Simulation summary

Compound	System	Method	Remark	Result
(101) face of alpha-cristobalite SiO₂ carrying 4.9 hydroxyls per square nanometre as single silanols	surface O atom (bonded to Si, and to Si of the adsorbate; 0.1 Å above the adsorbate-free surface's top heavy atom) beside the adsorbed product of the step O-SiH2(NEt2)* → O-SiH2(NHEt)* + CH2=CH2 (earlier: SiH2(NEt2)2 binds at O-H and loses NEt2 as HNEt2), at a coverage of 0.61/nm²	HSE06 ΔSCF on r2SCAN+rVV10 geometries	its lab check passed, but had no case like this; the product may have lower forms	BE(O 1s) relative to E_vac of the surface prior to adsorption (single-line experimental calibration) 537.95 eV; XPS chemical shift of O 1s from the substrate component 0.00 eV
(001) facet of monoclinic-phase HfO₂, fluorinated to 7.6 bridging F per nm²	surface O atom (bonded to 2 Hf; 0.2 Å below the surface's top heavy atom; one of 4 alike)	HSE06 ΔSCF on r2SCAN+rVV10 geometries	its lab check passed, but had no case like this; one of several forms of this termination; the surface is metastable, as it has a lower form	binding energy E_b of the oxygen 1s level with respect to the vacuum level on a scale anchored to one measured peak 535.69 eV; XPS chemical shift of O 1s from the substrate component -0.79 eV
amorphous Al2O3 with 7.2 OH per nm²	surface O atom (bonded to H and 2 Al; donating an H bond to O; 2.5 Å below the adsorbate-free surface's top heavy atom) beside intact adsorbed pyrrole, coverage 0.90 per nm²	HSE06 ΔSCF on r2SCAN+rVV10 geometries	one small patch, and a learned potential made the glass; the surface is metastable, as it has a lower form; a bond of the surface opens	BE(O 1s) relative to E_vac of the surface prior to adsorption (single-line experimental calibration) 537.70 eV; XPS chemical shift of O 1s from the substrate component 1.71 eV